First-principles data

crystal & space group & case & theory & remark & result \\
\hline
W & Im$\bar{3}$m & W-site Ru at an edge dislocation with b ∥ ⟨100⟩, b = ⟨100⟩, line direction ⟨011⟩, slip plane (011), defect spacing of 8.9 Å along the line & DFT (PBEsol) & the same calculation in r2SCAN missed its lab check & E$_b$ to the dislocation, positive if attractive 1.61 eV \\
amorphous Ta2O5 with 4.7 OH per nm² & - & C atom (bonded to 2 C and N) of intact adsorbed aniline, coverage 0.79 per nm² & HSE06 ΔSCF on r²SCAN+rVV10 geometries & its lab check passed, but had no case like this; one small patch, and a learned potential made the glass; the surface is metastable, as it has a lower form & C 1s binding energy (referenced to the vacuum level of the adsorbate-free surface, calibrated to one measured line) 290.79 eV \\
bare bixbyite In2O3(111) & - & reaction MoO2Cl2 → MoO2Cl* + Cl* (dissociative adsorption), periodic surface cell, 1.78 nm² & HSE06-D3(BJ)//r²SCAN+rVV10 & not checked against measurements; the product has a lower form & reaction energy relative to the separated reactants -2.92 eV \\
monolayer Ga$_2$SSe$_2$ in the α-In$_2$Se$_3$ structure with atomic sequence S–Ga–Se–Ga–Se from bottom to top & - & top-tetrahedral reversed form strained to the lattice of the bottom-tetrahedral polar form & DFT (PBEsol) & not checked against measurements & E − E$_{polar}$ 32.20 meV per 5-atom cell; vacuum-to-vacuum electrostatic potential step (top minus bottom) 1.485 V \\
β-Si$_3$N$_4$ & - & point defect S$_{\mathrm{N}}$, N 2c site on the threefold axis, -1 charge state, free-carrier scattering neglected, directionally averaged & r²SCAN + T-matrix and Boltzmann transport & this method missed its lab check on dopants that give free carriers; the defect's scattering is probably a little low; this method makes the pure crystal's conductivity far too high & κ$_{lat}$(300 K) at a defect concentration of 1×10¹⁷ cm⁻³ 205 W m-1 K-1; phononic thermal conductivity at 300 K with 1 × 10¹⁸ defects per cubic centimeter 201 W m-1 K-1; lattice thermal conductivity at 300 K for a defect concentration of 1 × 10¹⁹ cm⁻³ 176 W m-1 K-1; lattice contribution to the thermal conductivity at 300 K with 1 × 10²⁰ defects per cm³ 103 W m-1 K-1; κ$_{ph}$ (T = 300 K, n$_{def}$ = 1 × 10²¹ cm⁻³) 42.9 W m-1 K-1 \\
free-standing rutile (P42/mnm) TiO$_2$(110) slab with 6 cation layers & - & 2×1 in-plane supercell, bare slab, 1 Ca replacing Ti plus 1 O vacancy in a 38 Å² cell, dopants in the film's middle layers & r²SCAN on r²SCAN+rVV10 geometries & not checked against measurements & solution energy (taking up rock-salt CaO and giving off rutile TiO2) 1.498 eV per Ca; abs. change in face-to-face E$_{vac}$ offset (doped vs. undoped) 0.37 eV \\
HfO$_2$ with an interfacial layer of SiO$_2$ on Si$_{0.75}$Ge$_{0.25}$(001) strained to match silicon & - & Si atom (bonded to 1 F at 1.63 Å, 1 O at 1.65 Å, 1 Si at 2.35 Å and 1 Ge at 2.43 Å; bonded to the added F; 0.3 Å into the Si0.75Ge0.25 from the Si0.75Ge0.25/SiO2 interface at the channel's upper face) at an O vacancy with added 2 F (charge 0; 0.2 Å into the Si0.75Ge0.25 from the Si0.75Ge0.25/SiO2 interface at the channel's upper face) in a stack & r²SCAN ΔSCF on HSE06 geometries & atoms' shifts narrowly missed their lab check; one small model of the interface; the alloy is an ordered stand-in; the frozen core made Si's shifts 12% too large in test molecules & Si 2p core-level shift relative to the same atom in the defect-free structure 0.25 eV \\
amorphous indium-gallium oxide (1:5 In:Ga) & - & O atom (bonded to 3 Ga; 3.56 Å from the defect) at an O vacancy with one H 2.9 Å away (charge -1; as H on metal; the missing O was bonded to 4 Ga; the metals nearest to the vacant site are Ga at 1.4 Å, Ga at 1.5 Å, Ga at 2.4 Å, Ga at 3.5 Å and Ga at 3.8 Å) & LAK on r²SCAN geometries & such values missed their lab check; a learned potential made the glass; metals trap two of the electrons, and in HSE06 such forms are almost never as stable as charge +1 & ¹⁷O NMR quadrupolar coupling parameter C_Q 3.09 MHz \\
bare p(2×2) buckled-dimer (100) surface of silicon modified by adding 5.1 bromine atoms per square nanometer & - & recoil ejection of Br from the surface, momentum imparted along the outward normal to the topmost atom, Br, held to the surface by 1 Br-Si bond, 1.18 nm² surface cell at 0 K & r2SCAN meta-GGA & this method missed its lab check on differences between elements' cohesive energies & unrelaxed removal energy of neutral Br (all atoms fixed) 3.56 eV \\
amorphous indium-zinc oxide (1:1 In:Zn) & - & In atom (neighbours O at 1.99, 2.03, 2.10 and 2.12 Å; nearest metal Zn at 2.88 Å; 2.44 Å from the defect) at an O vacancy (charge +2; the missing O was bonded to 2 In and 2 Zn; nearest metals In at 2.4 Å, In at 2.7 Å, Zn at 2.7 Å, Zn at 2.7 Å and Zn at 2.7 Å) & LAK ΔSCF on r²SCAN geometries & not checked against measurements; a learned potential made the glass; without the cell's charged background, about 0.2 eV higher per unit of positive charge & In 3d core-level shift (CLS) from the mean In binding energy in the pristine film 0.50 eV \\
a-InGaZnO (In:Ga:Zn = 3:2:1) & - & O atom (bonded to 2 In and 1 Ga at 1.88 to 2.11 Å), quenched structure 7, no defects & r²SCAN with semicore states & such values missed their lab check; a learned potential made the glass & ¹⁷O NMR quadrupolar coupling parameter C_Q 5.02 MHz \\
gaseous HtBu-amd & - & name: N,N'-di-tert-butylacetamidine & G0W0@ωB97X-D3(BJ)//ωB97X-D3(BJ) & - & negative of the energy of occupied level 13 relative to vacuum, counted from the highest, degenerate levels grouped 15.3 eV; negative of the energy of occupied level 14 relative to vacuum, counted from the highest, degenerate levels grouped 15.8 eV; negative of the energy of occupied level 15 relative to vacuum, counted from the highest, degenerate levels grouped 16.3 eV; negative of the energy of occupied level 16 relative to vacuum, counted from the highest, degenerate levels grouped 17.2 eV; negative of the energy of occupied level 17 relative to vacuum, counted from the highest, degenerate levels grouped 18.8 eV; negative of the energy of occupied level 18 relative to vacuum, counted from the highest, degenerate levels grouped 19.6 eV \\
aqueous cleavage of the Si-O bond of Si(CH=CH2)(CH3)2-OSiH3 (a cluster model of a silylated oxide or low-k film) by water (helped by H3PO4) & - & associative attack at 1 molar etchant, with 3 more water molecules included explicitly & ωB97M-V/C-PCM//B3LYP-D4 & this method missed its lab check; in ωB97M-V/SMD it lies below a neighboring minimum, so is no barrier from that side & relative Gibbs energy of TS2 at 25 °C (Si-O cleavage and 2 H transfers, separated reactants set to zero) 111.8 kJ mol⁻¹ \\
amorphous indium-zinc oxide (1:3 In:Zn) & - & Zn atom (bonded to 3 O and 1 H; to 4 O without the defect; 1.68 Å from the defect) at an O vacancy with one H 3.7 Å away (charge -1; as H on metal; the missing O was bonded to 4 Zn; the metals nearest to the vacant site are Zn at 1.3 Å, Zn at 1.7 Å, Zn at 1.7 Å, Zn at 2.8 Å and In at 3.3 Å) & HSE06 on r²SCAN geometries & such values missed their lab check; a learned potential made the glass; it may ionize in a larger cell; metals trap two of the electrons, and in HSE06 such forms are almost never as stable as charge +1; includes a lasting rearrangement of the glass & ⁶⁷Zn C_Q 10.1 MHz \\
reaction Ti(CH3CH(CH3)O)4(g) + 3 [Al(CH3)2Cl]2(g) → Al3Ti(s) + 3 Al(CH3)Cl2(g) + 4 CH3CHCH2(g) + 5/3 CH3CCH(g) + 4 CO(g) + 73/6 H2(g) & - & - & r²SCAN+rVV10//rev-vdW-DF2 & this method missed its lab check, putting depositions too far uphill & reaction energy (electronic) 25.28 eV; ΔG at 200 °C with each gas at 1 bar 8.96 eV; ΔG at 300 °C with each gas at 1 bar 6.17 eV; ΔG at 400 °C with each gas at 1 bar 3.38 eV \\
α-cristobalite SiO2(101) with 4.9 single silanols per nm² & - & reaction O-Sb(NMe2)2* + H2S → O-Sb(NMe2)(SH)* + HNMe2 (co-reactant's ligand exchange; following O-H* + Sb(NMe2)3 → O-Sb(NMe2)2* + HNMe2; the grafted Sb is bonded to one O of the surface), 1.63 nm² cell & rev-vdW-DF2//r²SCAN+rVV10 & r2SCAN+rVV10 missed its lab check on barriers & activation energy with respect to the adsorbed reactant 0.31 eV; ΔE$_{TS}$ with reactants at infinite separation as reference -0.12 eV; activation energy of the reverse reaction starting from the adsorbed products 0.71 eV; E$_a$,overall incl. desorption (largest energy increase from any state to a later one) 0.42 eV \\
Zn atom occupying an Ti site in amorphous Ti$_{38}$B$_{25}$N$_{37}$ & - & site-averaged & r2SCAN meta-GGA & not checked against measurements; a learned potential made the glass & energy of substitution with Zn and Ti chemical potentials taken from the bulk elements 3.03 eV \\
m-HfO$_2$(001), bare and reconstructed, then with O replaced by 2 F at 8.5 per nm² & - & recoil ejection of F from the surface, 1.06 nm² slab at 0 K, F launched along the outward normal from 2.54 Å below the top atom, 3 bonds to substrate Hf & r²SCAN molecular dynamics & not checked against measurements; it passes close to another atom & E$_{th}$ for recoil ejection 16.8 eV; ratio of the recoil energy threshold to the removal energy with atoms held fixed 2.24 \\
clean rutile TiO$_2$(110) & - & ordered monolayer of the phosphonic acid C11H25O4P (R-PO(OH)2 → RPO3H* + H*, R = 11-hydroxyundecyl, H* on a surface anion), coverage 5.23 molecules nm⁻², 2 per surface cell & rev-vdW-DF2 & this kind of calculation missed its lab check; sensitive to the slab's thickness; not every molecule is bonded to the surface; protons moved, so the layer isn't quite the equation's product & coating thickness t (highest atom of the surface before coating to highest atom of the monolayer, H ignored) 16.9 Å \\
gas-phase insertion reaction of SiF$_2$ with YCl$_3$ giving Y(SiClF$_2$)Cl$_2$ & - & - & ωB97X-D3(BJ) & the bond is only partly broken in the product & q(Y) (Hirshfeld, product) 0.69 e; q(Si) (Hirshfeld, product) 0.35 e \\
the reaction Ru(acac)(CO)2* → Ru(acac)(CO)* + CO* on Ru(0001) & - & acac: acetylacetonate & harmonic transition-state theory on optB88-vdW//rev-vdW-DF2 & the same calculation in rev-vdW-DF2 missed its lab check on barriers; a ligand is bound by another atom than usual & log10 k$_{fwd}$ (s⁻¹) at 200 °C 11.5; log10 k$_{fwd}$ (s⁻¹) at 300 °C 12.1; log10 k$_{fwd}$ (s⁻¹) at 400 °C 12.5 \\
amorphous indium-zinc oxide (1:2 In:Zn) & - & Zn atom (bonded to 5 O at 1.97 to 2.20 Å), quenched structure 6, no defects & r²SCAN with semicore states & such values missed their lab check; a learned potential made the glass & ⁶⁷Zn C_Q 10.7 MHz \\
zinc-blende SiC & - & Al$_{\mathrm{Si}}$–B$_{\mathrm{Si}}$ pair, 3C polytype, charge -1, Cs symmetry, local vibrational mode: the highest of 2, mainly a stretch of C-B, in a phonon gap & r2SCAN meta-GGA & its lab check passed, but had no case like this & harmonic vibrational frequency shift on substituting ¹⁰B for the defect's ¹¹B 6.0 cm⁻¹; change in harmonic vibrational frequency when carbon-13 replaces one carbon-12 atom 1.73 Å from the defect's boron -15.9 cm⁻¹ \\
clean Co(0001) & - & surface Co atom (bonded to 9 Co, and to 2 C and Co of the adsorbate; 0.3 Å above the adsorbate-free surface's top heavy atom) beside the adsorbed product of the step CCTBA → CO* + C11H10Co2O5* (CCTBA dissociates at its Co-C bond), surface coverage 1.19 nm⁻² & RPBE ΔSCF on r²SCAN+rVV10 geometries & its lab check passed, but had no case like this; the product may have lower forms; about the mean of a spin-split line & ΔE$_B$(Co 2p3/2) relative to the substrate line -0.35 eV \\